Calculations on one Rh adatom at the A step of Ni(111), the step with a square microfacet with transition-state theory on r²SCAN+rVV10 with RPBE's prefactor (remark: this method missed its lab check on barriers; the prefactor is assumed, and may be tenfold off) yield an exchange-mediated step-descent rate per path, 25 °C of 1.2e+10 s⁻¹ and an exchange-mediated step-descent rate per path, 100 °C of 3.3e+10 s⁻¹.
Calculations on one adsorbed copper atom at a step with a triangular microfacet (B type) on the (111) surface of palladium with transition-state theory on PBEsol (remark: the same calculation in r2SCAN+rVV10 missed its lab check on barriers; the program warned about an electronic state; the prefactor is assumed, and may be tenfold off) yield an exchange-mediated step-descent rate per path, 25 °C of 2.6e+06 s⁻¹, an exchange-mediated step-descent rate per path, 100 °C of 4e+07 s⁻¹, an exchange-mediated step-descent rate per path, 250 °C of 9.1e+08 s⁻¹ and an exchange-mediated step-descent rate per path, 400 °C of 5.2e+09 s⁻¹.